First-principles data

Q: What does r2SCAN meta-GGA give for ordered Fe<sub>3</sub>Ga<sub>0.5</sub>In<sub>0.5</sub> (#123) (on the lattice of Fe6GaAl)?
A: The B<sub>0</sub> is 216 GPa.

Task: estimate the DFT (PBEsol) result for Al<sub>4</sub>InAs<sub>4</sub>Sb (#119).
Answer: B<sub>0</sub> 64 GPa

Q: What does PET-OMAD-S (machine-learned potential) give for L12 Ir<sub>3</sub>Sc (at 2 GPa)?
A: The B<sub>0</sub> is 255 GPa.

Task: estimate the r2SCAN meta-GGA result for Al<sub>4</sub>IrCo<sub>2</sub> (#166) (on the lattice of Co2NiAl4).
Answer: B<sub>0</sub> 209 GPa

Task: estimate the MACE-MPA-0 (machine-learned potential) result for Zr<sub>2</sub>Y<sub>2</sub>Se<sub>7</sub> (#12).
Answer: B<sub>0</sub> 32 GPa

Q: What does DFT-LDA give for ordered ScTe<sub>0.5</sub>Se<sub>0.5</sub> (#123)?
A: The B<sub>0</sub> is 85 GPa.

Q: What does DFT (PBEsol) give for AuScBaTe<sub>3</sub> (#63)?
A: The B<sub>0</sub> is 44 GPa.

Task: estimate the MACE-MPA-0 (machine-learned potential) result for HgCs (#221).
Answer: B<sub>0</sub> 5 GPa

Q: What does PET-OMAD-S (machine-learned potential) give for AlAg<sub>4</sub>Ca<sub>5</sub> (#123)?
A: The B<sub>0</sub> is 40 GPa.

Task: estimate the HSE06 hybrid DFT result for ScLi<sub>3</sub>As<sub>2</sub> (#164).
Answer: B<sub>0</sub> 62 GPa

Q: What does DFT (PBEsol) give for IrLiSi<sub>2</sub>O<sub>6</sub> (#146)?
A: The B<sub>0</sub> is 219 GPa.

Task: estimate the GAM result for Al<sub>2</sub>NiCo (#225).
Answer: B<sub>0</sub> 151 GPa